According to DFT-PBEsol, PdPt2NiGe2 (P3m1) has a density of states within about 0.4 eV of the Fermi level of 0.371 states/eV per atom. At the SCAN level, Au_Bi^0 in Pd3AuBi2Sb6 (R-3, no. 148) (48-atom simulation cell) shows a density of states within about 0.4 eV of the Fermi level of 0.391 states/eV per atom. At the DFT-r2SCAN level, P substituting for O in CuAl2O4 (Fd-3m) (1 in 16) shows a density of states within about 0.4 eV of the Fermi level of 0.178 states/eV per atom, a spin polarisation near the Fermi level of -61.61 %, a net spin moment of the cell of 1.008 μB and a largest spin moment on one atom of 0.463 μB. According to DFT-PBEsol, ScHf2Zr4Ti (P4/mmm, no. 123) has a density of states within about 0.4 eV of the Fermi level of 1.429 states/eV per atom. At the mBEEF level, 6R-TaSe2 (R3m) shows a density of states within about 0.4 eV of the Fermi level of 0.561 states/eV per atom. According to DFT-HSE06, ordered Sn0.5Ge0.5 (P-4m2, no. 115) has a density of states within about 0.4 eV of the Fermi level of 0.060 states/eV per atom. At the DFT-r2SCAN level, Sc_Mo (site 1 of 2) in delta3-MoN (1 in every 16 substituted) shows a density of states within about 0.4 eV of the Fermi level of 0.421 states/eV per atom. At the r2SCAN+SOC level, Ag_Ti in TiSi2 (P3212, no. 153) (1 in every 9 substituted) shows a density of states within about 0.4 eV of the Fermi level of 0.350 states/eV per atom. According to DFT-HSE06, Sn substituting for In in HfZrInAl (P4mm) (1 in 8) has a density of states within about 0.4 eV of the Fermi level of 0.506 states/eV per atom. At the DFT (LDA) level, Hf6CoIn2 (P-62m, no. 189) shows a density of states within about 0.4 eV of the Fermi level of 1.046 states/eV per atom. At the r2SCAN+SOC level, BaPd2Zn2 (Fmmm, no. 69) shows a density of states within about 0.4 eV of the Fermi level of 0.355 states/eV per atom. According to HISS, v_V^0 in VMo (Fd-3m, no. 227) (32-atom simulation cell) has a density of states within about 0.4 eV of the Fermi level of 0.678 states/eV per atom.